According to r2SCAN, YbSn (space group P4/mmm, tetragonal) has an E_form of -0.72 eV/atom.

According to r2SCAN, the (001) surface of ZrMoN (space group P4/nmm, tetragonal) has a r2SCAN-calculated energy of nondissociative adsorption of H2 of -0.17 eV.

At the an optimally tuned hybrid with spin-orbit coupling level, SrAgP (space group P63/mmc) shows a theoretical band gap of 0.81 eV.

According to r2SCAN, for its lowest face, Ni5O6 (space group C2/m) has a γs of 0.93 J m-2 and an E_vac − E_VBM for this surface of 5.28 eV.

At the r2SCAN level, the (100) surface of La2Pt3GaSi4 (space group P-4m2, tetragonal) (remark: on the LaPtGaSi2 side of (100), with the saddle 0.43 eV below the gas) shows a dissociative adsorption barrier of gas-phase H2S (r2SCAN) of 0.00 eV.

According to r2SCAN, the (211) surface of Zr2Be2In (space group P4/mbm) has a WF of 4.11 eV.

At the r2SCAN level, ScVO3 (space group Pnma) shows a density ρ of 4.66 g/cm³, a formation energy with respect to competing phases of 40 meV/atom and an E_coh per atom of 6.65 eV/atom.

At the r2SCAN level, Zr3C2N (space group Immm, orthorhombic) shows an E_form of -1.37 eV/atom.

According to r2SCAN, MgTeO4 (space group P2_1/c, monoclinic) has a shear modulus G of 96 GPa and a Young's modulus E of 238 GPa.

According to QSGW with the vertex, Sr2HfO4 (space group P4_2/ncm, tetragonal) has a bandgap Eg (QSGW + vertex) of 7.42 eV and a vertex-corrected QSGW direct band gap of 7.47 eV.

According to r2SCAN, the (211) surface of Cd2GeS4 (space group I-42m, tetragonal) has an E_surf of 0.42 J m-2.

According to PBE0, Ba2CaSi4B2O14 (space group I-42m) has an E_form of -3.02 eV/atom.

According to r2SCAN+rVV10, the (101) surface of Sc4TaN5 (space group C2/m) has an E_surf of 1.77 J m-2.

According to r2SCAN+U, spinel ZnCr2O4 has a maximum magnetic moment on an individual atom of 2.44 μB, a saturation magnetic polarisation Js of 0.00 T and an energy change from FM to the most stable non-FM ordering of -25 meV per magnetic atom.

According to r2SCAN, Pd15VSe32 (space group P-1, triclinic) has a net magnetic moment μ of 0.00 Bohr magnetons per atom.

At the r2SCAN+rVV10 level, Mg3SeS2 (space group Cc, monoclinic) shows a density ρ of 2.53 g/cm³, a formation energy with respect to competing phases of 50 meV/atom and an E_coh per atom of 3.96 eV/atom.

According to r2SCAN, against HSE06's band edges, K at the Ba position in BaTa6O16 (space group Amm2, orthorhombic) has an acceptor ionization energy ΔEA from the valence band edge of 0.48 eV and a depth of the defect's deepest level from the nearer band edge of 0.48 eV.

According to r2SCAN, Gd2ZrO5 (space group Pnma, orthorhombic) has a weighted surface energy of the Wulff shape of 1.01 J m-2, a fraction of the Wulff shape covered by the predominant {hkl} family of 48 %, a particle flatness (Wulff model) of 1.152, an elongation of the equilibrium morphology of 1.06, an equilibrium crystal shape (ECS) sphericity Ψ of 0.88 and a formation energy ΔEf for a 5 nm crystallite of -3.576 eV/atom.

According to r2SCAN, MgZnSnO4 (space group P4_322, tetragonal) has a net magnetic moment μ of 0.00 Bohr magnetons per atom.

At the r2SCAN level, Zn4O3S (space group I-42m, tetragonal) shows a density ρ of 5.27 g/cm³, a formation energy with respect to competing phases of 67 meV/atom and an E_coh per atom of 3.55 eV/atom.

At the r2SCAN+rVV10 level, Ta6ReAu (space group P4/mmm, tetragonal) shows an E_form of -0.14 eV/atom.

At the r2SCAN level, Ho4CdS2 (space group Cmcm, orthorhombic) shows an E_form of -1.43 eV/atom.

According to r2SCAN+rVV10, Hg7In32TcSe24 (space group P1, triclinic) has an E_form of -0.39 eV/atom.

At the r2SCAN level, Ta4FeCu (space group P4/mcc, tetragonal) shows a density ρ of 14.74 g/cm³, a formation energy with respect to competing phases of 39 meV/atom, an E_coh per atom of 6.73 eV/atom and a density of states at the Fermi level of 0.79 per eV per atom.